formula & system & method & remark & result \\
\hline
first transition state in the aqueous cleavage of the Si-H bond of SiH(SiH3)2-H (a cluster model of silicon) by F⁻ & 6 further explicit waters, etchant at 1 mol/L, associative path; at this point: Si-F forms & ωB97M-V/SMD//B3LYP-D4 & - & Wiberg bond order between the central Si and the leaving H 0.92; IAO charge on the central Si atom 0.42 e; intrinsic atomic orbital (IAO) charge of the departing hydrogen -0.15 e; Si-F WBO (bond being formed) 0.20 \\
gaseous WCl6 & name: tungsten hexachloride & binary-encounter-Bethe (BEB) theory on G0W0 levels//ωB97X-D3(BJ) & not checked against measurements & electron-impact ionisation rate coefficient for Maxwellian electrons at kT = 2 eV 4.7e-16 m³/s; electron-impact ionisation rate coefficient for Maxwellian electrons at kT = 3 eV 4.6e-15 m³/s; electron-impact ionisation rate coefficient for Maxwellian electrons at kT = 5 eV 3.3e-14 m³/s; electron-impact ionisation rate coefficient for Maxwellian electrons at kT = 10 eV 1.8e-13 m³/s \\